Calculated properties

- 3C-GaP, lanthanum dopant on a gallium site, neutral, 1e20 defects/cm³: PBEsol (partly with r2SCAN force constants) + T-matrix and Boltzmann transport (remark: the same calculation in r2SCAN missed its lab check; from a small supercell, whose images affect the defect strongly; rough, as an atom is too loosely held to be harmonic) avg. phonon-defect scattering rate (ΔIFC only, f = 0.5 THz) 0.44 ns⁻¹, avg. phonon-defect scattering rate (ΔIFC only, f = 1 THz) 160 ns⁻¹, avg. phonon-defect scattering rate (ΔIFC only, f = 1.5 THz) 27 ns⁻¹, avg. phonon-defect scattering rate (ΔIFC only, f = 2 THz) 53 ns⁻¹, avg. phonon-defect scattering rate (ΔIFC only, f = 3 THz) 71 ns⁻¹
- the reaction SiF3N(CH3)2* → N(CH3)2* + SiF3* on Si-terminated Mo3Si(110): r2SCAN+rVV10//rev-vdW-DF2 (remark: the same calculation in rev-vdW-DF2 missed its lab check; DFT didn't follow the whole path) E$_{a}$ from the adsorbed reactant 0.33 eV, E$_{TS}$ − E(gas-phase reactant) -0.36 eV
- ionizing collision of an electron with a free HfO$_{2}$ molecule producing HfO + O⁺ + 2e: ωB97M-V//ωB97X-D3(BJ) (remark: not checked against measurements) thermodynamic threshold energy at 0 K 19.06 eV
- amorphous HfO$_{2}$, initial OH coverage 6.7 nm⁻², adsorbed HF amount 3.3 nm⁻², removal of one surface atom as H2O(g), 1.20 nm² cell: HSE06//r2SCAN+rVV10 (remark: not checked against measurements; a rebuilt layer, which a real surface needn't reach; an upper bound; one patch of a glass that a learned potential made) energy required for removal at the least strongly held site found, any ligands being taken from the surface 0.65 eV
- gas-phase dissociative attachment (e + Ta(NH$_{2}$)$_{5}$ → NH$_{2}$⁻ + Ta(NH$_{2}$)$_{4}$): PBE0-D3(BJ)//ωB97X-D3(BJ) (remark: not checked against measurements) thermodynamic threshold energy at 0 K 2.92 eV
- AlH2(iPr-amd) adsorbed on Al/Co-terminated CoAl(110), iPr-amd: N,N'-diisopropylacetamidinate: detailed balance with unit sticking on optB88-vdW//rev-vdW-DF2 (remark: the same calculation in rev-vdW-DF2 missed its lab check on binding energies) log10(k$_{d}$/s⁻¹) for desorption at 200 °C -22.1, log10(k$_{d}$/s⁻¹) for desorption at 300 °C -15.1, log10(k$_{d}$/s⁻¹) for desorption at 400 °C -10.1
- InGaZnO$_{4}$ (amorphous, quench rate = 270 K/ps), O atom (bonded to 2 In and 2 Zn; 2.87 Å from the defect) at interstitial H (charge -1; as a hydroxyl; nearest metals Zn at 2.6 Å, In at 2.7 Å, In at 2.7 Å, In at 2.7 Å and In at 2.9 Å): LAK on r2SCAN geometries (remark: such values missed their lab check; a learned potential made the glass; it may ionize in a larger cell; metals trap two of the electrons, and in HSE06 such forms are almost never as stable as charge +1) ¹⁷O quadrupolar coupling constant C_Q -1.62 MHz
- a-In–Ga–Zn–O with cation ratio In:Ga:Zn = 3:1:1, O atom (bonded to 3 In and 1 Zn at 2.04 to 2.20 Å), defect-free, quenched sample 1: HSE06 on r2SCAN geometries (remark: such values missed their lab check; a learned potential made the glass) ¹⁷O quadrupolar coupling constant C_Q 1.76 MHz
- w-AlN, pair made of an aluminum vacancy and an oxygen dopant on a nitrogen site, in its lowest form at each charge: DD-r2SCAN (remark: the spin is unsure; not checked against measurements) E(-/0) - E$_{VBM}$ 2.52 eV, dε(0/-1)/dP, referenced to the VBM 2 meV/GPa, pressure coefficient of the energy separation from the (0/-1) level up to the CBM 42 meV/GPa
- reaction Ni(Me-amd)2(g) + SiH2I2(g) → NiSi(s) + 2 HMe-amd(g) + I2(g), HMe-amd: N,N'-dimethylacetamidine, Me-amd: N,N'-dimethylacetamidinate: ωB97M-V with measured sublimation enthalpies and rev-vdW-DF2's formation energy of the solid (remark: this method missed its lab check) enthalpy of reaction at 298 K -1.27 eV
- B2H6 adsorbed on bare β-Ga2O3(010), coverage 0.73 per nm², intact: ωB97M-V//r2SCAN+rVV10 (remark: not checked against measurements; the surface is metastable, as it has a lower form; at best metastable, as a reacted form is lower in r2SCAN+rVV10) adsorption energy (negative if bound) -0.67 eV
- clean Mo(110), F atom (bonded to 3 Mo of the surface) of adsorbed atomic F, coverage 0.89 per nm²: RPBE ΔSCF on r2SCAN+rVV10 geometries (remark: its lab check passed, but had no case like this) F 1s core-electron binding energy (CEBE) from E$_{F}$ on a scale anchored to one measured line 684.59 eV
- c-In$_{2}$O$_{3}$, pair made of an indium vacancy and a gallium dopant on an indium site, charge 0, spin 1/2, on the In site with 6 O at a mean 2.19 Å and the In site with 6 O at a mean 2.19 Å, about C1 symmetry, nucleus: O with 1 O at 1.31 Å and 2 In at 2.45 to 2.49 Å, with the most spin: r2SCAN on HSE06 geometries spin density integrated over the atom's Voronoi cell 0.482 electrons
- La$_{3}$Pt$_{2}$ (space group R$\bar{3}$), r2SCAN structure: PBEsol + Boltzmann transport with a constant mean free path (remark: the same calculation in r2SCAN missed its lab check; the mean Hall coefficient's sign depends on the scattering that is assumed) ordinary Hall coefficient for B ∥ a and ω$_{cτ}$ ≪ 1 at 295 K (R$_{H}$ < 0 for electrons) -3.22 ×10⁻¹⁰ m³/C, ordinary weak-field Hall coefficient at 295 K with the field along the c axis (negative for electron-like carriers) 1.75 ×10⁻¹⁰ m³/C, direction-averaged ordinary low-field Hall coefficient R$_{H}$ at 295 K (negative for electrons) -1.56 ×10⁻¹⁰ m³/C
- Si$_{46}$N$_{32}$C$_{26}$H$_{28}$ model of a-SiCN:H at 21 at% H, one Kr atom, at one cell's lowest site, centred 2.54 Å from the nearest atom of the undisturbed glass, closest contact Kr to H 2.60 Å: rev-vdW-DF2 on r2SCAN+rVV10 geometries (remark: not checked against measurements; the glass is a bond-switching model) E$_{sol}$ (vs. free gas, < 0 if bound) -0.32 eV
- Si dangling bond (three O back bonds) near the SiO$_{2}$/Si(001) interface (model 3), 3.6 Å into the amorphous SiO2 from interface 2: HSE06 (remark: one site in one model; this method missed its lab check) mass-weighted distortion ΔQ (+1/0) 3.3 amu^½ Å